Calculations on an Al atom (bonded to 3 O and Al of the surface) of the adsorbed product of the step O-H* + (O)2AlCl* → (O)3Al* + HCl (earlier: AlCl3 monomer binds at O-H and loses Cl as HCl, then the grafted group loses Cl as HCl to another O-H) on hydroxylated α-Al2O3(0001), with 15.3 bridging OH per nm² (coverage 0.73 per nm²) with HSE06 ΔSCF on r2SCAN+rVV10 geometries (remark: its lab check passed, but had no case like this; the product may have lower forms) yield an Al 2p3/2 binding energy shift relative to the substrate peak of -0.05 eV.